DFT results

formula  space group  system  method  remark  result
tantalum nitride  P-62m  Re diffusion via vacancies, occupying the Ta lattice site, associated with a missing Ta atom  RPBE on r²SCAN geometries  the same calculation in r2SCAN missed its lab check; may not be converged with the cell's size  activation energy of diffusion at a fixed vacancy concentration 3.17 eV
amorphous oxide with a metal composition of In:Ga:Zn = 1:2:1  -  O atom (neighbours Ga at 1.80 Å (which has 5 O), In at 2.13 Å (5 O), In at 2.25 Å (4 O); 3.41 Å from the defect) at an O vacancy with one H 3.9 Å away (charge -1; as H on metal; the missing O was bonded to 2 Ga and 1 Zn; the metals nearest to the vacant site are Ga at 1.3 Å, Ga at 2.1 Å, In at 2.1 Å, Ga at 3.3 Å and Ga at 3.4 Å)  LAK on r²SCAN geometries  such values missed their lab check; a learned potential made the glass; metals trap two of the electrons, and in HSE06 such forms are almost never as stable as charge +1  quadrupole coupling C_Q of ¹⁷O 3.22 MHz; field-gradient asymmetry η 0.71